Computed values

low-density amorphous structure of InGaZnO4 at 5.53 grams per cubic centimetre, O atom (bonded to 1 In, 1 Ga and 1 Zn at 1.82 to 2.05 Å), defect-free, quenched sample 2 by r2SCAN (remark: such values missed their lab check; a learned potential made the glass) → electric quadrupole coupling constant C_Q of the O-17 nucleus 4.62 MHz, η (EFG) 0.43